Computed values

Q: What does HSE06 on r2SCAN geometries give for a Ga atom (bonded to 5 O at 1.86 to 2.17 Å) in non-crystalline In-Ga oxide of metal composition In:Ga = 1:5 (defect-free, quenched sample 4) (remark: such values missed their lab check; a learned potential made the glass)?
A: The ⁷¹Ga quadrupole coupling C_Q (eQV_zz/h) is 35.4 MHz.